MgGdNi4 in No. 216
functional: PBEsol
spin polarization around the Fermi energy: 4.08 %
largest on-site spin moment: 6.807 μ_B

VRuSi in P31m, on the lattice of WRuSi
functional: PBEsol
spin polarization around the Fermi energy: 34.26 %
largest on-site spin moment: 0.453 μ_B

La2Mn3AuSi4 in No. 115, +1% biaxial strain parallel to (001)
functional: LDA
spin polarization around the Fermi energy: -18.03 %
half-trace of the in-plane stress tensor (compression negative): 1.251 GPa

SrCaMn2Bi4 in No. 99, +2.4% uniaxial deformation along [100]
functional: PBEsol
remark: not the ground state
spin polarization around the Fermi energy: -23.33 %
largest on-site spin moment: 3.653 μ_B
ΔE vs. the undeformed cell: 2.686 meV/atom
uniaxial normal stress (compression negative): 1.385 GPa